DFT results

formula & space group & system & expt. & theory & remark & result \\
\hline
trigonal Ga$_{6}$P$_{3}$AsSb$_{2}$ & #156 & $\mathrm{Va_{Sb}}^{0}$ (site 2 of 2), 36-atom simulation cell, with respect to the elemental phases & - & DFT (LDA) & doubtful: it includes the strain energy of another functional's geometry & formation energy 2.3 eV \\
(10$\bar{1}$0) NiAs-type aluminum monophosphide surface & #194 & slab thickness = 12.4 Å & - & DFT-HSE06 & - & mean density of states in a window of roughly ±0.2 eV centred on E$_{F}$ 0.079 states/eV per atom \\
tetragonal In$_{3}$S$_{4}$ & #141 & $\mathrm{Ni_{In}}$ (6-fold site), substituted fraction x = 1/12 & - & DFT-PBEsol & doubtful & net spin magnetic moment per cell 0.173 μ_B; largest single-site spin moment (m$_{max}$) 0.133 μ_B \\
monoclinic ordered Mg$_{0.25}$Hg$_{0.25}$Zn$_{0.5}$S & #8 & - & - & DFT-HSE06 & - & mean interatomic distance between sulfur and its 4 nearest neighbouring atoms 2.431 angstrom \\
monoclinic RuRhTe$_{4}$ & #14 & $\mathrm{Rh_{Ru}}^{0}$, 24-atom supercell & - & DFT-r2SCAN & - & mean density of states in a window of roughly ±0.4 eV centred on E$_{F}$ 0.552 states/eV per atom \\
rhombohedral B$_{7}$N$_{5}$P$_{2}$ & #160 & $\mathrm{Te_{P}}$ (site 1 of 2), dopant: Te, 16.7% & - & DFT-HSE06 & - & mean density of states in a window of roughly ±0.4 eV centred on E$_{F}$ 0.065 states/eV per atom \\
Pt4Al5In & Cm & - & - & DFT-r2SCAN & - & calculated density 10.28 g/cc; ⟨d$_{NN}$⟩ 2.551 angstrom; a-axis length 12.90 angstrom; length of lattice vector b 4.251 angstrom; c 7.399 angstrom; lattice parameter β (conventional cell) 124.9 ° \\
tetragonal GeSe$_{2}$ (germanium(IV) selenide) & #122 & $\mathrm{Se_{Ge}}^{0}$, 30-atom supercell & undoped GeSe2 (amorphous): optical gap = 2.24 eV (298 K, approximate) & r²SCANh & - & calculated largest gap near E$_{F}$ 1.719 eV; calculated occupied-unoccupied gap 1.719 eV \\
trigonal Pt$_{2}$PdTe$_{6}$ & #162 & - & - & MN15-L & - & mean density of states in a window of roughly ±0.4 eV centred on E$_{F}$ 0.371 states/eV per atom \\
Mg2MnPd3 & P-3m1 & - & - & SevenNet-l3i5 (machine-learned potential) & not the ground state; without LO-TO splitting & highest optical phonon frequency at Γ 256 cm⁻¹ \\
Ca6AuSb2 & - & (10-10) film, about 14 Å thick (on the ordered crystal's own axes) & - & DFT-HSE06 & doubtful: this k-mesh is coarse for a metal & vacuum work function 2.7 eV \\
Sc2TiO5 & Cmcm & (001) surface, 10.0 Å film & - & DFT-PBEsol & - & calculated minimum direct band gap 3.648 eV \\